DFT-r2SCAN predicts that a neutral Ga-on-In antisite (site 1 of 5) in In5Ga2PSb6 (space group Cm) (42-atom cell, from the pure elements) has a defect formation energy of -0.03 eV.